Computed values

| Compound | Symmetry | Case | Functional | Remark | Result |
|---|---|---|---|---|---|
| reaction WCl6* → WCl5* + Cl* on Si-terminated tetragonal WSi2(112) precovered with 3.2 N(CH3)2 per nm² | - | 1.24 nm² cell | rev-vdW-DF2 | this method missed its lab check on clean surfaces' barriers | change in apparent activation energy relative to the clean surface, both measured from the gas phase 0.18 eV |
| gas-phase protolysis MoCp2Cl2 + N2H4 → Mo(NH2NH)CpCl2 + CpH | - | - | PBE0-D3(BJ)//ωB97X-D3(BJ) | the same calculation in ωB97M-V missed its lab check on activation energies; a far lower saddle may exist | ΔH‡(298 K) relative to separated reactants on the singlet surface 67.5 kJ mol⁻¹ |
| reaction RuCp2* → Ru(Cp)* + (Cp)* on Ru(10-15) precovered with 8.9 CO per nm² | - | 1.69 nm² cell | harmonic transition-state theory on RPBE//rev-vdW-DF2 | an adsorbate's ring lies on the surface, and has nearly left its metal; the saddle has no imaginary mode on a rigid slab; may be too fast, as any rise to the separated fragments isn't counted; the reactant is unbound in this method, so this means little | log₁₀ of the forward rate constant kf (s⁻¹) at 200 °C 0.5; log₁₀ of the forward rate constant kf (s⁻¹) at 300 °C 2.6; log₁₀ of the forward rate constant kf (s⁻¹) at 400 °C 4.1 |
| wurtzite AlN | - | Ge_Al-V_N associate, net spin 0 μB at charge -2 and 1 μB at charge -3 | r2SCAN | such barriers missed their lab check, and real ones can be far lower | classical activation energy for electron capture at charge -2, from the CC diagram 0.00 eV; Marcus activation energy for electron capture by the defect in charge state -2 0.00 eV |
| parallel bilayer of GaSe-type AlSe on SnS2 with its upper layer shifted 7/12 of the cell's long diagonal from AbC CaaC stacking | - | sites lettered from the bottom, anions in capitals, strained to a common lattice, AbC AbbA is at 1/3 | r2SCAN+rVV10 | not checked against measurements | energy relative to AbC AbbA stacking 7.00 meV per unit cell; spacing of the atomic planes bounding the van der Waals gap 3.282 Å; electrostatic potential of the top vacuum region relative to the bottom one 78.4 mV |
| wurtzite Al0.75Sc0.25N with Hf on 6.25% of the cation sites and compensating vacancies on 2.08% of the cation sites | - | (0001) film at -2% biaxial strain, one quasi-random Al32Sc12Hf3N48 cell, uniform polarization reversal through the layered hexagonal structure | HSE06 on r2SCAN+rVV10 geometries | not checked against measurements | ΔEsw (switching barrier) 317.8 meV per formula unit |
| the aqueous cleavage of the Si-C bond of Si(OH)2F-CH3 (a cluster model of a low-k organosilicate) by water (helped by NH3) | - | 3 further explicit waters, etchant at 1 mol/L, associative path | ωB97M-V/C-PCM//B3LYP-D4 | this method missed its lab check; the change with temperature is unreliable | log10 of the per-bond transition state theory rate in s⁻¹ at 80 °C in 1 M etchant -11.7 |
| gas-phase dissociative ionization e⁻ + CoCp(chd) → CoCp⁺ + chd + 2 e⁻ | - | chd: 1,3-cyclohexadiene | PBE0-D3(BJ)//ωB97X-D3(BJ) | not checked against measurements; the double hybrid and the other functionals disagree | thermodynamic threshold energy at 0 K 9.02 eV |
| Nb3Al intermetallic | Pm-3n, cubic | free-standing (111) slab, 0.49 nm thick,, 7 atomic layers, both faces Al-terminated, 300 K, current along [10-1] | RPBE on rescaled r2SCAN geometries | not checked against measurements; very sensitive to the Fermi level | G_ball/W 2.65 G₀/nm; specific ballistic conductance Gb/A 0.417 ×10¹⁵ S/m²; ballistic G/A as a fraction of the bulk value 0.422; σ/σ_bulk in the constant relaxation time approximation with τ = τ_bulk 0.378 |
| m-ZrO2 | - | W_Zr defect, charge 0, spin 1, about C1 symmetry, nucleus: Zr with 7 O at 2.06 to 2.26 Å, 3.45 Å from the atom with the most spin | PBEsol on HSE06 geometries | hardly checked against measurements for such a metal; the isotropic part is numerically unsure by about 3 MHz; the isotropic part lacks core polarization | ⁹¹Zr isotropic hyperfine coupling constant -6.57 MHz |
| hydroxylated wurtzite ZnO(0001) (5.6 bridging OH nm⁻²) | - | reaction O-ZnEt* + O → O-ZnO* + Et (ligand's substitution by a radical; following O-H* + ZnEt2 → O-ZnEt* + C2H6; the grafted Zn is bonded to one O and one OH of the surface), 1.08 nm² cell | HSE06-D3(BJ)//r2SCAN+rVV10 | not checked against measurements; charge probably enters the slab's conduction band, so it's sensitive to the k-mesh and method; its electronic state is in doubt; the polar slab has an unscreened field; the surface has already gained unpaired spins | binding energy before reaction (negative if bound) -0.80 eV |
| a-Ga-Zn-O (cation ratio Ga:Zn = 1:5) | - | Zn atom (bonded to 5 O; 2.89 Å from the defect) at interstitial H (charge -1; as H on metal; nearest metals Zn at 1.6 Å, Zn at 1.7 Å, Zn at 2.7 Å, Zn at 2.9 Å and Zn at 3.0 Å) | r2SCAN | not checked against measurements; a learned potential made the glass; usually not the lowest form at this charge; includes a lasting rearrangement of the glass; without the cell's charged background, about 0.2 eV higher per unit of positive charge; with the core hole its sign may differ | Zn 1s binding energy shift without final-state effects, relative to the Zn average in the defect-free film 0.28 eV; Zn 1s binding energy shift in the initial-state approximation, relative to the same atom without the defect 0.18 eV |
| vanadium nitride (VN) | P-6m2, hexagonal | vacancy-mediated migration of Ge, on V's site, paired with a vacancy of V | r2SCAN | a structure wasn't relaxed in its final electronic state | QTAIM charge of Ge in the ground-state configuration 1.55 e; magnetic moment of Ge in the lowest-energy state 0.02 μ_B; relaxation volume in the lowest-energy state 2.8 Å³; closest Ge-N contact in the lowest-energy structure 1.86 Å |
| diamond-cubic Ge | - | C_Ge-S_Ge associate, net spin 1 μB at charge +1 and 0 μB at charge 0 | HSE06 + one-dimensional multiphonon theory | other routes probably dominate; such values missed their lab check badly, and real capture can be far faster | direct nonradiative multiphonon electron capture cross section at T = 300 K, initial charge state +1 1.7e-19 cm²; direct nonradiative multiphonon electron capture cross section at T = 150 K, initial charge state +1 2e-21 cm²; direct nonradiative multiphonon electron capture cross section at T = 450 K, initial charge state +1 2.8e-18 cm²; direct multiphonon electron capture coefficient at 300 K for the defect in charge state +1 4.3e-12 cm³/s; apparent activation energy for thermally activated electron capture, from σn(T) near 300 K, capture at charge +1 0.18 eV |
| In-Ga-Zn oxide (amorphous, 5:1:3 metal atomic ratio) | - | O atom (bonded to 2 In and 3 Zn; to 1 In and 3 Zn without the defect; 3.26 Å from the defect) at interstitial H (charge -1; as H on metal; nearest metals Zn at 1.7 Å, In at 1.9 Å, Zn at 2.6 Å, In at 3.2 Å and In at 3.3 Å) | HSE06 on r2SCAN geometries | such values missed their lab check; a learned potential made the glass; usually not the lowest form at this charge; includes a lasting rearrangement of the glass | C_Q(¹⁷O) 2.07 MHz |
| clean InN(10-10) | - | reaction CBr4(g) → CBr3* + Br* (dissociative adsorption; CBr3 goes to the In atom and Br to the N atom) at two bonded surface atoms (bare In and bare N), 1.61 nm² cell | transition-state theory on rev-vdW-DF2//r2SCAN+rVV10 | r2SCAN+rVV10 missed its lab check on barriers | common logarithm of the barrier-crossing frequency per free site, in s⁻¹, from the gas at 1 Torr and 400 °C 4.1; common logarithm of the barrier-crossing frequency per free site, in s⁻¹, from the gas at 1 Torr and 550 °C 3.6; common logarithm of the barrier-crossing frequency per free site, in s⁻¹, from the gas at 1 Torr and 700 °C 3.4; log₁₀ of the first-order rate constant for reaction from the adsorbed state, in s⁻¹, at 400 °C 8.0; log₁₀ of the first-order rate constant for reaction from the adsorbed state, in s⁻¹, at 550 °C 8.9; log₁₀ of the first-order rate constant for reaction from the adsorbed state, in s⁻¹, at 700 °C 9.5 |
| the gas-phase protolysis WH(CH3)5 + H2 → WH2(CH3)4 + CH4 | - | - | PBE0-D3(BJ)//ωB97X-D3(BJ) | the same calculation in ωB97M-V missed its lab check on activation energies | ΔH‡(298 K) relative to separated reactants on the singlet surface 21.6 kJ mol⁻¹ |
| glassy InGaZnO4 | - | reaction In-O + H2S → In-SH + H-O of one molecule with one In-O bond, at one 2.07 Å bond picked for a low transition state and for a low product, with the attacked In bonded to 5 O, and the leaving O to 1 Zn, 2 Ga and 1 In at angles of 93°, 117° and 129° to the bond | r2SCAN+rVV10 | this method missed its lab check on reaction energies; a learned potential made the glass; other bonds change too; the search is unsure in glasses with a metal; the molecule splits at another bond first; the attacked bond doesn't fully break | energy change on reaction, starting from the free gas and the gas-free glass (negative when favoured) -0.43 eV |
| reactant complex of the gas-phase ligand exchange Rh(Me-amd)(CO)2 + Zn(C2H5)2 → Rh(C2H5)(CO)2 + Zn(Me-amd)(C2H5) | - | singlet; Me-amd: N,N'-dimethylacetamidinate | ωB97X-D3(BJ) | - | Rh–N distance (bond broken in the reaction) 2.06 Å; Mayer bond order of the reaction's scissile Rh–N bond 0.77; Zn–C distance (bond broken in the reaction) 1.99 Å; Mayer bond order of the reaction's scissile Zn–C bond 0.97; r_Rh–C (bond formed during the reaction) 3.77 Å; MBO(Rh–C) for the bond formed during the reaction 0.00 |
| 3C-SiC | F-43m | Pb on C's site, charge +3, 3 unpaired electrons, no free-carrier scattering | HSE06 (partly with r2SCAN force constants) + T-matrix and Boltzmann transport | the same calculation in r2SCAN missed its lab check on dopants that give free carriers; the defect's scattering is probably a little low; leaves out scattering by the defect's spin or reorientation; from a small supercell, whose images affect the defect strongly | phonon thermal conductivity at 300 K and a defect density of 1 × 10¹⁷ cm⁻³ 537 W/m·K; κL at 300 K with 1 × 10¹⁸ defects/cm³ 514 W/m·K; 300 K lattice thermal conductivity at a defect density of 1E19 cm-3 388 W/m·K; lattice thermal conductivity at 300 K for a defect concentration of 1 × 10²⁰ cm⁻³ 150 W/m·K |
| the gas-phase protolysis ZrF4 + HBr → ZrBrF3 + HF | - | - | ωB97X-D3(BJ) | - | S(TS) − S(separated reactants) at 298 K and 1 bar on the singlet spin surface -130.3 J/(mol K); zero-point vibrational energy contribution to the enthalpy of activation from separated reactants along the singlet path 0.5 kJ mol⁻¹ |
| surface-hydroxylated anatase TiO2(001) (4.7 OH_t/nm²) | - | C atom (in C6H16N2Ti; bonded to 3 H and C; one of 2 alike) of the adsorbed product of the step O-H* + O-Ti(NEtMe)3* → (O)2Ti(NEtMe)2* + HNEtMe (earlier: Ti(NEtMe)4 binds at O-H and loses NEtMe as HNEtMe), coverage 0.78 per nm² | HSE06 ΔSCF on r2SCAN+rVV10 geometries | not checked against measurements; the real surface's full reconstruction is left out; the product may have lower forms | core-level C 1s binding-energy shift (relative to C bonded to 3 H and C in gaseous Ti(NEtMe)4) 0.29 eV |
| Al3Sc intermetallic | Pm-3m, cubic | random substitution of aluminum by gallium, 5.8 per 100 lattice sites, or 8% of the Al sites, atoms at rest, averaged over directions | PBEsol + Kubo-Greenwood | the extrapolation to zero broadening is over 20% unsure; may be somewhat high, as the method gives the perfect crystal a resistivity too | electrical resistivity in the T → 0 limit 1.6 micro-ohm cm; concentration-normalised residual resistivity of the defects 0.28 μΩ cm per % of sites |
| 2H-WSe2 (P63/mmc) with Re on 3.12% of the W sites (5.0×10²⁰ cm⁻³) | - | bulk layered crystal, periodic array of neutral dopants, at the undoped r2SCAN+rVV10 lattice, site symmetry mm2, no spin-orbit coupling | TASK on r2SCAN+rVV10 geometries | not checked against measurements; another form is close in energy, and other methods may prefer it | energy of the conduction-band valley at fractional position 0.25 along the K→H line relative to the conduction-band minimum, undoped host 0.096 eV; doped-minus-undoped energy of the conduction valley at 0.25 of the way from K to H relative to the conduction band edge 0.013 eV; valence-band maximum minus the K valence-valley energy, undoped host 0.222 eV; Δ(E_VBM − E_K) of the valence valley at K on doping -0.014 eV |